Calculations on C at the fcc Ir Σ5 (310)[001] symmetric tilt GB (most favorable interstitial site, 1 solute per 0.94 nm² of boundary) with r2SCAN meta-GGA (remark: this method missed its lab check) yield an energy of the segregated solute minus that of the solute on an interstitial site in bulk Ir of -1.92 eV.